{"compound": "NiCuAl2", "space_group": "#160", "method": "GGA-PBEsol", "lowest zone-center optical phonon frequency (negative if imaginary) [cm-1]": 102.3}
{"compound": "Rb2NaCaF6", "space_group": "#225", "system": "under 3 GPa", "method": "PET-OMAD-S (machine-learned potential)", "lowest zone-center optical phonon frequency (negative if imaginary) [cm-1]": -89.97}
{"compound": "MnAu5", "space_group": "#65", "method": "r²SCAN", "lowest zone-center optical phonon frequency (negative if imaginary) [cm-1]": 56.38}
{"compound": "TiIrRuSn", "space_group": "I-4m2", "method": "HISS", "lowest zone-center optical phonon frequency (negative if imaginary) [cm-1]": 139.2}
{"compound": "ordered KGa0.5Al0.5O2", "space_group": "#82", "method": "HSE", "lowest zone-center optical phonon frequency (negative if imaginary) [cm-1]": 94.43}
{"compound": "N2S3O", "space_group": "Cc", "system": "at 4 GPa", "method": "MACE-MPA-0+D3(BJ) (machine-learned potential)", "remark": "doubtful: it relaxed to a cell whose proportions differ from the given one's by over 8%", "lowest zone-center optical phonon frequency (negative if imaginary) [cm-1]": 15.93}
{"compound": "ZrNi2P2", "space_group": "I4/mmm", "system": "-1% biaxial strain in the (100) plane", "method": "CHGNet 0.3.0 (machine-learned potential)", "lowest zone-center optical phonon frequency (negative if imaginary) [cm-1]": 39.67}
{"compound": "LaCu2InO4", "space_group": "P-3m1", "system": "+3% biaxial strain in the (0001) plane, other dimensions held", "method": "SevenNet-0 (machine-learned potential)", "lowest zone-center optical phonon frequency (negative if imaginary) [cm-1]": 34.99}